Calculated properties

HSE06 + spin-orbit coupling gives holes in lithium barium phosphate (P31c) a highest power factor over relaxation time (300 K) of 13 ×10¹⁰ W/(m K² s), a highest power factor over relaxation time (600 K) of 22 ×10¹⁰ W/(m K² s) and a highest power factor over relaxation time (900 K) of 23 ×10¹⁰ W/(m K² s).
r2SCAN gives BaYMgNbO6 (P1) (remark: signs depend on the cell's orientation) a piezoelectric stress coefficient (e21) of 0.10 C/m², a piezoelectric stress coefficient (e22) of 0.98 C/m², a piezoelectric stress coefficient (e23) of 0.25 C/m², a piezoelectric stress coefficient (e24) of -0.19 C/m², a piezoelectric stress coefficient (e25) of -0.16 C/m² and a piezoelectric stress coefficient (e26) of 0.22 C/m².